First-principles data

DFT-r2SCAN predicts that a (11-20)-oriented surface of HfTi$_2$SiC$_4$ [P3m1, no. 156] (thickness t = 8.4 Å) has a computed smallest direct gap of 0.994 eV.
DFT-PBEsol gives Va$_{\mathrm{I}}$ (q = 0) (next to 6 Sr) in SrCaNI [P-6m2, no. 187] (32-atom cell, μ$_i$ = μ$_i$(pure element)) a formation energy of 3.4 eV.